First-principles data

ωB97M-V/C-PCM//B3LYP-D4 predicts that the reaction in water of the HF2⁻ anion with the silicon nitride model compound Si(NH2)2F-NHSiH3 to break the Si–N bond (with 4 extra explicit water molecules and 1 M etchant, via an associative route) (remark: this method missed its lab check; the change with temperature is unreliable; probably overstates the barrier, as another protonated group would leave first; another path, with a much lower barrier, may be taken instead; ωB97M-V's Si-N barriers are far below those from measured etch rates) has a log10 of the pseudo-first-order Eyring rate constant per bond in s⁻¹ at 80 °C and 1 mol/L etchant of 4.8. r2SCAN-D4/SMD//B3LYP-D4 gives the reaction Hf(OH)3-OHf(OH)3 + HO2⁻ (aq, Hf-O cleavage, anion O-O bond kept, HfO2 cluster model) (3 additional explicit waters, etchant concentration 1 mol/L, via initial coordination of the entering group to the metal) (remark: this method missed its lab check; the change with temperature is unreliable; the metal has fewer neighbors than in many solids, so may react far more easily than its film; the metal may hold too few waters; ωB97M-V's barriers on metals are below measured ones; forms with a further bridge, which can be much lower, were left out) a log10 of the pseudo-first-order Eyring rate constant per bond in s⁻¹ at 80 °C and 1 mol/L etchant of 4.4. LC-ωPBE-D3(BJ)/SMD//B3LYP-D4 gives the aqueous cleavage of the In-P bond of InCl2(H2O)-PH2 (a cluster model of InP) by water (3 further explicit waters, in pure water, hydrolysis) (remark: this method missed its lab check; the change with temperature is unreliable; the metal has fewer neighbors than in many solids, so may react far more easily than its film; the metal may hold too few waters; ωB97M-V's barriers on metals are below measured ones) a log10 of the pseudo-first-order Eyring rate constant per bond in s⁻¹ at 80 °C in pure water of 1.7 and a log10 of the pseudo-first-order Eyring rate constant per bond in s⁻¹ at 160 °C in pure water of 2.1. LC-ωPBE-D3(BJ)/SMD//B3LYP-D4 gives the aqueous Si(OH)3-NHBH2 + F⁻ reaction (Si–N cleavage, SiBN cluster model) (with 3 extra explicit water molecules and 1 M etchant, via an associative route) (remark: this method missed its lab check; the change with temperature is unreliable; ωB97M-V's Si-N barriers are far below those from measured etch rates) a log10 of the pseudo-first-order Eyring rate constant per bond in s⁻¹ at 80 °C and 1 mol/L etchant of -5.3.